We ran r2SCAN's bands fitted to HSE06's (with spin-orbit coupling) on monoclinic gold monosulfide (AuS) (P21/c) (temperature: 600, bands: hse06, carriers: holes, doping: 19) and found that its input bandgap (HSE06+SOC) is 0.69 eV. We ran r2SCAN's bands fitted to HSE06's (with spin-orbit coupling) on orthorhombic HfCuTlS3 (Cmcm) (temperature: 900, bands: hse06, carriers: holes, doping: 19) and found that its input bandgap (HSE06+SOC) is 1.74 eV.